rev-vdW-DF2 predicts that a neutral indium interstitial (In_i) in In5GaS8 in I-4 (supercell of 28 atoms) has an average DOS within approximately ±0.4 eV of the Fermi level of 0.248 states/eV per atom.
DFT-PBEsol predicts that a neutral vacancy on the yttrium sublattice (v_Y) (site 2 of 2) in Y3VPd12 in P4/mmm (supercell of 32 atoms) has an average DOS within approximately ±0.4 eV of the Fermi level of 0.738 states/eV per atom.
DFT-PBEsol gives a nitrogen substitutional on oxygen (N_O) in CeZnPO in R-3m (1-in-8 replacement) an average DOS within approximately ±0.4 eV of the Fermi level of 1.574 states/eV per atom, a spin polarisation in the vicinity of the Fermi level of 68.08 %, a total spin magnetic moment of the cell of 6.997 Bohr magnetons and a largest atomic spin magnetic moment of 0.712 Bohr magnetons.
DFT-PBEsol predicts that a neutral vacancy on the palladium sublattice (V_Pd) (14-fold site) in CaPd4Ga2Al in R-3m (supercell of 32 atoms) has an average DOS within approximately ±0.4 eV of the Fermi level of 0.369 states/eV per atom.